monoclinic HfO2 (space group P21/c, #14), Sc_Hf–Cu_i center, charge state 0 by r2SCAN meta-GGA → O Bader charge (mean of 3 atoms, 1.8 Å from defect centre) -1.32 e, q_Bader(O) for one atom 2.3 Å from the defect center -1.35 e, q_Bader(O) for one atom 2.9 Å from the defect center (lower of 2 distinct values at this distance) -1.35 e, mean net Bader charge of 2 oxygen atoms located 2.9 Å from the center of the defect (algebraically higher of 2 site types there) -1.29 e, q_Bader(O) for one atom 3.0 Å from the defect center -1.30 e, q_Bader(Hf) for one atom 3.0 Å from the defect center 2.65 e
GaN(10-10), with one F on each top Ga and one H on each top N, O atom (in Cl2MoO2; bonded to Mo, and to Ga of the surface) of reacted MoO2Cl2 (turned into Cl2FMoO2 (with F from the slab, on F and Ga)), areal coverage of 1.01 per square nanometer by r²SCAN+rVV10 (remark: other products may be lower) → bond distance R(O–Mo) 1.83 angstrom, r(O_ads–Ga_surf) 1.83 angstrom, height above the topmost non-hydrogen atom of the adsorbate-free surface 0.1 angstrom
Ru(Me-amd)2(CO)2 adsorbed on Ru(0001) precovered with 23.9 B per nm², 1.59 nm² cell, Me-amd: N,N'-dimethylacetamidinate by rev-vdW-DF2 (remark: this method missed its lab check on clean surfaces; the surface itself rearranges; the search may have missed a lower arrangement of the layer; the clean surface was searched harder than the layer; it binds differently on the clean surface) → weakening of adsorption relative to the clean surface (positive if weaker) 1.80 eV
Si (space group Fd-3m, #227), Mn dopant on the Si lattice site at the Shockley partial with 90° between its line and Burgers vector, Burgers vector 1/6⟨112⟩, line along ⟨110⟩, glide plane (111), core structure: glide set, with the double-period reconstruction, one defect per 15.4 Å of line by HSE06 on r²SCAN geometries (remark: the same calculation in r2SCAN missed its lab check) → defect–dislocation interaction energy, attraction counted as positive, Fermi energy 0.09 eV above the valence band edge 0.90 eV, defect–dislocation interaction energy, attraction counted as positive, Fermi energy 0.97 eV above the valence band edge 1.25 eV
bare bixbyite Y2O3(111), recoil ejection of O from the surface, kick along the outward normal to the O atom, which has 3 O-Y bonds to the surface and is outermost, 1.94 nm² cell at 0 K, one trajectory after a recoil of 10.19 eV by r²SCAN molecular dynamics → local magnetic moment in the atomic spheres of the O at 55.73 fs 1.13 μB, local magnetic moment in the atomic spheres of the O at 69.08 fs 1.18 μB
the reaction MoOF4* → MoOF3* + F* on Mo(110) precovered with 10.7 O per nm², 1.12 nm² cell by RPBE//rev-vdW-DF2 (remark: the layer rearranges into a higher form than its reference, and a lower one may exist; the layer has a lower arrangement that the search missed) → transition-state energy relative to the separately adsorbed products 0.79 eV
second intermediate in the aqueous cleavage of the Ge-O bond of Ge(OH)3-OSiH3 (a cluster model of SiGe's oxide) by water, 2 further explicit waters, in pure water, associative path; at this point: adduct by B3LYP-D4/C-PCM → interatomic distance r(Ge-O) for the bond to the departing group 1.883 angstrom
alpha-quartz SiO2, S_O–S_O center, charge +1, spin 1/2, about C2 symmetry, nucleus: Si with 3 O at 1.59 to 1.60 Å and 1 S at 2.13 Å, 2.13 Å from the atom with the most spin, mean of 2 alike by DD-PBE0 on HSE06 geometries (remark: the isotropic part lacks core polarization) → ²⁹Si isotropic hyperfine coupling constant 15.0 MHz, b(²⁹Si) (A∥ = a + 2b) -0.70 MHz
hafnon (HfSiO4), Cu_Hf center, charge -1, spin 1, about C2v symmetry, nucleus: Cu with 6 O at 1.99 to 2.18 Å, part of the defect and with the most spin by HSE06 hybrid DFT → net unpaired spin inside the atomic Voronoi polyhedron 1.094 electrons, s-projected spin magnetization within the atom's PAW sphere -0.004 electrons, site-projected net spin of p character (PAW sphere) -0.007 electrons, integrated d spin density inside the atomic PAW sphere 1.107 electrons
(111) surface of TiN with a full NH overlayer where the next nitrogen layer would lie, N atom (in C8H24N4Ta; bonded to 2 C and Ta; accepting an H bond from N; one of 4 alike) of the adsorbed product of the step N-H* + Ta(NMe2)5 → N-Ta(NMe2)4* + HNMe2, areal coverage of 1.08 per square nanometer by r²SCAN on r²SCAN+rVV10 geometries (remark: an idealized termination; the product may have lower forms) → ground-state Bader charge of N -1.24 e, spread of initial-state N 1s binding-energy shifts over like sites (maximum minus minimum) 0.34 eV
clean (101)-oriented anatase-type TiO2 surface, Cl atom (bonded to Ti, and to Ti of the surface; one of 3 alike) of intact adsorbed TiCl4, areal coverage of 0.86 per square nanometer by PBEsol ΔSCF on r²SCAN+rVV10 geometries (remark: not checked against measurements) → Cl 2p3/2 XPS chemical shift referenced to the Cl atom bonded to Ti in the free TiCl4 molecule -2.31 eV
interstitial H near the interface of Al2O3 on cation-terminated In0.5Ga0.5As(001), 0.1 Å into the amorphous Al2O3 from interface 1, the upper cation-terminated (001) face of In0.5Ga0.5As against Al2O3, bonded to 1 O at charge +1, bonded to 1 O at charge -1, Fermi level at the VBM of In0.5Ga0.5As, against H2 molecules by HSE06 hybrid DFT (remark: one site in one model; the H stays a proton, with its electrons on the stack's own atoms; not checked against measurements) → formation energy (q = 0) 0.52 eV, formation energy (q = -1) 1.34 eV
a-Ga-Zn-O (cation ratio Ga:Zn = 1:2), Ga atom (bonded to 4 O; 2.65 Å from the defect) at an O vacancy (charge +2; the missing O was bonded to 2 Ga and 2 Zn; nearest metals Zn at 2.1 Å, Ga at 2.5 Å, Ga at 2.6 Å, Ga at 2.6 Å and Zn at 2.7 Å) by HSE06 on r²SCAN geometries (remark: such values missed their lab check; a learned potential made the glass) → C_Q (e²qQ/h) of ⁷¹Ga 24.4 MHz
zinc-blende InP (space group F-43m), C on P's site next to Si on In's site, charge 0, C3v symmetry, local vibrational mode: the 5th highest of 6 found about its light atoms, in a phonon gap by r2SCAN meta-GGA (remark: further local modes may be missing) → fraction of the mode's kinetic energy on an In atom 2.31 Å from the defect's C (2nd largest fraction among 3 such atoms) 0.03, KE(In)/KE(mode) for In at 2.31 Å from defect C (3rd highest ratio of 3 such atoms) 0.03, angle between ⟨111⟩ and the displacement of the defect Si atom 5 degrees
aqueous oxidation of the Si-P bond of Si(OH)3-PH2 (a cluster model of phosphorus-doped silicon) by H2O2, with 3 extra water molecules treated explicitly, 1 mol L⁻¹ etchant, oxidation via a multistep mechanism by ωB97M-V/SMD//B3LYP-D4 (remark: this method missed its lab check; in ωB97M-V/SMD it lies below a neighboring minimum, so is no barrier from that side) → Gibbs energy of activation for TS1 measured from the separated reactants (Si-O formation and H transfer, 25 °C) 72.3 kJ/mol
InGaZnO4 with an amorphous structure, O atom (bonded to 1 In, 1 Ga and 2 Zn; 2.96 Å from the defect) at an O vacancy (charge +2; the missing O was bonded to 1 In, 1 Ga and 2 Zn; nearest metals Zn at 1.9 Å, Ga at 2.0 Å, Zn at 2.4 Å, In at 2.5 Å and Ga at 3.2 Å) by HSE06 on r²SCAN geometries (remark: such values missed their lab check; a learned potential made the glass) → ¹⁷O quadrupole coupling constant (C_Q) 2.82 MHz